First-principles data

We ran r²SCAN on YBiV2O8 [I-4m2] (at 300 K) and found that its frequency below which heat is carried (50%) is 54 cm-1 and its frequency below which heat is carried (90%) is 244 cm-1.
When trigonal As2Mg2Sr [P-3m1] is calculated with HSE06, the electronic permittivity is 7.49, the refractive index is 2.74, the birefringence is 0.021, the reflectance below the gap is 0.216 and the electronic polarisability is 20.2 Å³ per formula unit.
We ran r2SCAN + SOC on p-type conduction in rhombohedral BiCa2O6Y [R3] (remark: The holes are so heavy that they may hop rather than move in bands, which the calculation assumes) and found that its highest power factor over relaxation time (300 K) is 18 ×10¹⁰ W/(m K² s), its highest power factor over relaxation time (600 K) is 20 ×10¹⁰ W/(m K² s) and its highest power factor over relaxation time (900 K) is 20 ×10¹⁰ W/(m K² s).
We ran r²SCAN on triclinic O8TeTi3 [P1] (remark: signs depend on the cell's orientation) and found that its piezoelectric strain coefficient (d21) is 4.7 pC/N, its piezoelectric strain coefficient (d22) is 7.1 pC/N, its piezoelectric strain coefficient (d23) is 4.2 pC/N, its piezoelectric strain coefficient (d24) is -5.4 pC/N, its piezoelectric strain coefficient (d25) is 8.2 pC/N and its piezoelectric strain coefficient (d26) is -6.8 pC/N.